- initially bare Cu(110), after adsorbing 16.7 O per nm², 0.72 nm² cell: r²SCAN+rVV10 (remark: a rebuilt layer, which a real surface needn't reach; from a provisional projection; r2SCAN+rVV10's magnetism here may be an artefact) average back-bond ICOHP to Cu before surface modification (bonds that stay intact, surface Cu that receives 2 added O) -0.88 eV, back-bond strength as mean ICOHP after modification, intact Cu–Cu bonds of surface Cu bonded to 2 added O -0.57 eV